{"compound": "RuTi", "space_group": "Pm-3m", "system": "Fe diffusing by the vacancy mechanism, Ti-site substitutional–vacancy pair, vacancy also on the Ti site", "method": "r²SCAN", "Bader charge on Fe at the saddle point [e]": 0.48, "local magnetic moment on Fe in the transition state [μB]": 3.39, "relaxation volume at the saddle point [Å3]": -3.1, "shortest Fe–Ru separation in the transition-state geometry [Å]": 2.64, "shortest Fe–Ti separation in the transition-state geometry [Å]": 3.00}
{"compound": "N2TaTi", "space_group": "I4_1/amd", "system": "substitutional Fe impurity at the Ti site (FeTi), chemically ordered alloy", "method": "r²SCAN", "Bader charge on Fe [e]": 0.97, "atomic magnetic moment of iron [μB]": 2.88, "relaxation volume ΔV_rel [Å3]": 1.3, "shortest iron-nitrogen distance [Å]": 2.07}